Calculated properties

Compound	Space group	System	Theory	Remark	Result
Al3Y	P63/mmc	Al on Y's site paired with one Y vacancy	RPBE + transition-state theory with r2SCAN vibrations	the same calculation in r2SCAN missed its lab check on diffusion in compounds	log10(D_defect,c / cm² s⁻¹) at 300 °C -23.8
single Ta adatom on Si(111), with one CH3 on each top Si atom	-	unreacted with the surface	HSE06+D3(BJ)//r2SCAN+rVV10	the same calculation in r2SCAN+rVV10 missed its lab check; may include a change of the surface itself; rests on an intact structure that is metastable against reacting with the surface; a lower structure may have been missed	adatom adsorption energy vs. free atom, sign chosen so that positive means bound 0.42 eV
wurtzite AlN with La on 33.3% of the cation sites	-	(0001) film at -3% biaxial strain, one quasi-random Al32La16N48 cell	r2SCAN+rVV10	-	mean Bader net atomic charge on aluminum 2.47 e; mean Bader net atomic charge on lanthanum 1.78 e; mean Bader net atomic charge on nitrogen -2.24 e
4-atom rhodium cluster on the bare (110) surface of rutile TiO2	-	unreacted with the surface	HSE06+D3(BJ)//r2SCAN+rVV10	the same calculation in r2SCAN+rVV10 missed its lab check; depends on the slab's thickness	energy of the heaped or upright form less the flat-lying form -0.10 eV
intermediate in the insertion HfF4(g) + SiCl2(g) → Hf(SiCl2F)F3(g)	-	singlet, with both the old and the new bonds	ωB97M-V//ωB97X-D3(BJ)	not checked against measurements	H − H(separated reactants) at 298 K -103.1 kJ/mol
amorphous Ga-Zn oxide (Ga:Zn = 2:1)	-	metal with a share of the trapped electrons at an O vacancy holding one H (charge -1; with two electrons trapped on metals)	r2SCAN ΔSCF	not checked against measurements; a learned potential made the glass; some sites include a lasting rearrangement of the glass; most sites are probably less stable than at charge +1	1σ of the Ga 2p CLS (N = 11 sites with Ga as that atom) 0.17 eV
amorphous InGaZnO4	-	Zn atom (bonded to 4 O; 2.84 Å from the defect) at interstitial H (charge -1; as H on metal; nearest metals In at 1.8 Å, Zn at 2.0 Å, In at 2.2 Å, In at 2.7 Å and Zn at 2.8 Å)	HSE06 on r2SCAN geometries	such values missed their lab check; a learned potential made the glass; usually not the lowest form at this charge	C_Q(⁶⁷Zn) 26.9 MHz
hydrogenated amorphous silicon carbonitride (a-SiCN:H, 21 at.% H, Si46N32C26H28 cell)	-	reaction Si-C + H2O → Si-OH + H-C of one molecule with one Si-C bond, at one 2.08 Å bond picked as typical, with the attacked Si bonded to 1 H, 1 N and 2 C, and the leaving C to 1 H and 3 Si at angles of 93°, 120° and 138° to the bond	transition-state theory on r2SCAN+rVV10	not checked against measurements; the glass is a bond-switching model; this glass's gap and easiest reactions may be those of defects; may be several orders of magnitude too high; no tunnelling or back reaction	log10 rate coefficient (s⁻¹, molecule already at the bond, 25 °C) -7.2; lg r at 25 °C (reaction frequency r per bond in s⁻¹, gas uptake equilibrated at 1 bar) -19.9